{"formula": "BaHfO6SrZr", "sg": "P4/nmm", "xc": "DFT (PBEsol)", "ρ_calc [g/cm^3]": 6.885, "mean NN distance [Å]": 2.232, "a-axis length [Å]": 5.863, "lattice parameter c [Å]": 8.290, "mean interatomic distance between hafnium and its 6 nearest neighbouring atoms [Å]": 2.066, "mean interatomic distance between zirconium and its 6 nearest neighbouring atoms [Å]": 2.079}
{"formula": "Nb2Si5Ta3", "sg": "Immm", "xc": "DFT (PBEsol)", "ρ_calc [g/cm^3]": 8.698, "mean NN distance [Å]": 2.548, "a-axis length [Å]": 3.613, "unit-cell parameter b [Å]": 5.101, "lattice parameter c [Å]": 18.01, "mean interatomic distance between silicon and its 6 nearest neighbouring atoms [Å]": 2.551}
{"formula": "MgZnCd3O5", "sg": "Cm", "xc": "DFT (PBEsol)", "ρ_calc [g/cm^3]": 5.878, "mean NN distance [Å]": 2.037, "a-axis length [Å]": 11.49, "unit-cell parameter b [Å]": 3.407, "lattice parameter c [Å]": 8.441, "∠(a, c) of the conventional cell [deg]": 119.9}
{"formula": "AgCl4Cu3", "sg": "P-43m", "xc": "DFT (PBE)", "ρ_calc [g/cm^3]": 4.213, "mean NN distance [Å]": 2.391, "a-axis length [Å]": 5.578, "mean interatomic distance between copper and its 4 nearest neighbouring atoms [Å]": 2.363, "mean interatomic distance between silver and its 4 nearest neighbouring atoms [Å]": 2.589}